formula, space group, case, theory, net magnetic moment of the vacancy supercell relative to the pristine supercell [μ_B]
51R-SiC, "R3m, #160", neutral Si vacancy, DFT (r2SCAN), 0.00
N2 Sc1 Ti1, "R-3m, #166", neutral N vacancy, DFT (r2SCAN), 0.00
Ag1 Hg2 Zr5, "I4/mcm, #140", neutral Hg vacancy, DFT (r2SCAN), -3.96
As7 Cs6 Rb1 S15 Si1, "P1, #1", neutral As vacancy, r²SCAN+rVV10, 1